Formula	Case	Theory	Remark	Result
near-interface oxygen vacancy in a-La<sub>2</sub>O<sub>3</sub>/a-HfO<sub>2</sub>	interface 1, depth 1.3 Å into a-HfO<sub>2</sub>, CN(Hf) = 3, CN(La) = 1	HSE06	one site in one model; a metastable level; the glass itself may hold the carrier; not converged with the cell's size; this method missed its lab check	ε(-1/-2) − E<sub>VBM</sub>, a-La<sub>2</sub>O<sub>3</sub> 4.14 eV; E<sub>C</sub> − E<sub>t</sub> (-1/-2, a-La<sub>2</sub>O<sub>3</sub>) 0.59 eV; ε(-1/-2) − E<sub>VBM</sub>, a-HfO<sub>2</sub> 4.82 eV; E<sub>C</sub> − E<sub>t</sub> (-1/-2, a-HfO<sub>2</sub>) 0.74 eV
V_O–2H complex near the interface of a-La<sub>2</sub>O<sub>3</sub> on a-SiO<sub>2</sub>	z = 0.5 Å into amorphous La<sub>2</sub>O<sub>3</sub>, with z = 0 at interface 1	HISS	one site in one model; includes a wider rearrangement of the stack; its depth differs with its charge; the same calculation in HSE06 missed its lab check	ε(+2/0) − E<sub>VBM</sub>, a-La<sub>2</sub>O<sub>3</sub> 3.78 eV